Calculated properties

## Zn11PtZr (C2/m)
DFT (r2SCAN) results
single-crystal elastic constant C44: 81.0 GPa
single-crystal elastic constant C55: 64.4 GPa
single-crystal elastic constant C66: 55.3 GPa
single-crystal elastic constant C15: 0.7 GPa
single-crystal elastic constant C25: 2.3 GPa
single-crystal elastic constant C35: 4.6 GPa

## CH4LiN3 (P21/c)
r2SCAN+rVV10 results
single-crystal elastic constant C46: 4.2 GPa

## K3Bi2P3O12 (C2/c)
DFT (r2SCAN) results
single-crystal elastic constant C44: 27.5 GPa
single-crystal elastic constant C55: 48.3 GPa
single-crystal elastic constant C66: 24.7 GPa
single-crystal elastic constant C15: 23.6 GPa
single-crystal elastic constant C25: 12.2 GPa
single-crystal elastic constant C35: 8.2 GPa

## Al2Au2Zr (P4/nmm)
DFT (r2SCAN) results
single-crystal elastic constant C11: 165 GPa
single-crystal elastic constant C12: 113 GPa
single-crystal elastic constant C13: 124 GPa
single-crystal elastic constant C33: 178 GPa
single-crystal elastic constant C44: 49.0 GPa
single-crystal elastic constant C66: 59.3 GPa

## Cu2NiO4 (I41/a)
r2SCAN+U results
single-crystal elastic constant C11: 277 GPa
single-crystal elastic constant C12: 87.5 GPa
single-crystal elastic constant C13: 74.5 GPa
single-crystal elastic constant C33: 305 GPa
single-crystal elastic constant C44: 40.4 GPa
single-crystal elastic constant C66: 54.4 GPa

## ZnYLa2S5 (Cmc2_1)
DFT (r2SCAN) results
single-crystal elastic constant C11: 148 GPa
single-crystal elastic constant C12: 47.6 GPa
single-crystal elastic constant C13: 59.3 GPa
single-crystal elastic constant C22: 106 GPa
single-crystal elastic constant C23: 52.9 GPa
single-crystal elastic constant C33: 100 GPa

## V2MoSiO6 (P1)
r2SCAN+U results
single-crystal elastic constant C44: 137 GPa
single-crystal elastic constant C55: 123 GPa
single-crystal elastic constant C66: 94.8 GPa
single-crystal elastic constant C14: 15.4 GPa
single-crystal elastic constant C15: 29.6 GPa
single-crystal elastic constant C16: -1.1 GPa

## HfZrPd2Cu2Al2 (P-4m2)
DFT (r2SCAN) results
single-crystal elastic constant C11: 221 GPa
single-crystal elastic constant C12: 104 GPa
single-crystal elastic constant C13: 140 GPa
single-crystal elastic constant C33: 184 GPa
single-crystal elastic constant C44: 57.5 GPa
single-crystal elastic constant C66: 22.3 GPa